Calculated properties

formula  symmetry  case  method  result
Pd₇YSi₂  I4/mmm, tetragonal  (1 0 0) slab, 8.0 Å film  r²SCAN  electron work function 4.38 eV
rhombohedral NiLaO₃  -  Ca_Ni defect, 1 in 8  PBEsol+DMFT  max. long-lived d moment (PM state) 1.565 μB; largest instantaneous d-shell magnetic moment 1.726 μB